{"compound": "CNb2Sb", "space_group": "R-3m, No. 166", "method": "BLYP", "density of electronic states g(E) within roughly 0.4 eV on either side of the Fermi level [states/eV per atom]": 0.665}
{"compound": "AlInLa", "space_group": "P31m, No. 157", "system": "neutral In(Al) defect (next to 6 In and 3 La), supercell of 27 atoms", "method": "PBEsol", "density of electronic states g(E) within roughly 0.4 eV on either side of the Fermi level [states/eV per atom]": 0.637}